Computed values

ordered ZnSe0.75Te0.25 (Pmm2, no. 25) (strained +5.4% in shear between [100] and [001]) was studied in LDA, where its energy relative to the unstrained structure equals 3.255 meV/atom and its shear stress τ equals 0.876 GPa.
Sr2CN2ClBr (Cm) was studied in GGA-PBEsol, where its lowest Γ-point phonon frequency excluding acoustic modes (imaginary reported as negative) equals 79.60 1/cm, its mean electronic dielectric constant ε_∞ equals 3.325 and its orientationally averaged refractive index in the long-wavelength limit equals 1.824.
InGa2N2As (P3m1, no. 156) (external pressure of 10 GPa) was studied in r²SCAN, where its D(E) averaged from about 0.2 eV below to about 0.2 eV above E_F equals 0.071 states/eV per atom.
Within HSE06, Ti3NbPd2 (P4/mmm, no. 123) is found to have a lowest Γ-point phonon frequency excluding acoustic modes (imaginary reported as negative) of 84.06 1/cm.